Simulation summary

* MgCuGa intermetallic (Pnma): DFT-r2SCAN wavelength (dip in reflectance) 550 nm, reflectance (dip in reflectance) 65 %
* Mg4RhPdGe2 (P-6m2): DFT-r2SCAN wavelength (dip in reflectance) 390 nm, reflectance (dip in reflectance) 42 %
* Ba<sub>5</sub>Pd<sub>2</sub>Au intermetallic (I4/mcm): DFT-r2SCAN wavelength (dip in reflectance) 410 nm, reflectance (dip in reflectance) 34 %
* Zr<sub>4</sub>Pd<sub>7</sub>Ga<sub>6</sub> intermetallic (Im-3m): DFT-r2SCAN wavelength (dip in reflectance) 560 nm, reflectance (dip in reflectance) 44 %
* SrAgSn3 (I4mm): DFT-r2SCAN wavelength (dip in reflectance) 660 nm, reflectance (dip in reflectance) 53 %
* VFeZn intermetallic (P3m1): DFT-r2SCAN wavelength (dip in reflectance) 740 nm, reflectance (dip in reflectance) 54 %
* hafnium zirconium phosphide HfZr<sub>3</sub>P<sub>4</sub> (Pm-3m): DFT-r2SCAN wavelength (dip in reflectance) 580 nm, reflectance (dip in reflectance) 34 %
* titanium iridium zinc germanide TiIr<sub>4</sub>Zn<sub>2</sub>Ge (P4/mmm): DFT-r2SCAN wavelength (dip in reflectance) 400 nm, reflectance (dip in reflectance) 49 %
* SrCoZn<sub>2</sub>Ga intermetallic (P4/mmm): DFT-r2SCAN wavelength (dip in reflectance) 480 nm, reflectance (dip in reflectance) 48 %
* SrNi<sub>4</sub>Ga<sub>8</sub> intermetallic (I4/mmm): DFT-r2SCAN wavelength (dip in reflectance) 570 nm, reflectance (dip in reflectance) 49 %
* ScNi3CuB (P6/mmm, hexagonal): DFT-r2SCAN wavelength (dip in reflectance) 430 nm, reflectance (dip in reflectance) 46 %
* Sc8P3Se4S (R-3m): DFT-r2SCAN wavelength (dip in reflectance) 570 nm, reflectance (dip in reflectance) 22 %